Compound; Space group; Method; Result
Sc3Ni2Zn3; P-62m; DFT-r2SCAN; "bare intraband plasma frequency ħω_p 3.74 eV; minimum Drude plasma frequency over polarization directions 2.93 eV; lowest plasmon energy 13.56 eV; localised surface plasmon Q factor (−ε_1/ε_2) for 633 nm light 0.40; total solar absorptance of an opaque surface 35 %; visible light transmittance of a 10 nm film 29 %"
MgV2O6; C2/c; DFT-r2SCAN; "average Bader volume of Mg 4.8 Å^3; average Bader volume of V 7.4 Å^3; average Bader volume of O 16.6 Å^3"